DFT results

compound & space group & system & theory & remark & substitution energy [eV] \\
\hline
β-ZrSi & - & silicon-site tin, substitution level 1/12 & PET-MAD-S 1.6 (machine-learned potential) & - & 1.56 \\
Zr$_{3}$SiN & Cmcm & silicon-site indium, substitution level 1/6 & PBEsol & - & 1.86 \\
NbIr & Pmma & iridium-site gallium (site 1 of 2), substitution level 1/12 & LDA & doubtful: it includes the strain energy of another functional's geometry & 0.44 \\
CsCl-type VRu & - & ruthenium-site molybdenum, substitution level 1/16 & PET-OMat-S (machine-learned potential) & - & -0.44 \\